Calculated properties

Calculations on gaseous MgCp(iPr) (name: (cyclopentadienyl)(isopropyl)magnesium) with CCSD(T)//ωB97X-D3(BJ) (remark: not checked against measurements; the ion is at best metastable) yield an adiabatic electron affinity of -0.01 eV and an anion vertical detachment energy of 0.45 eV.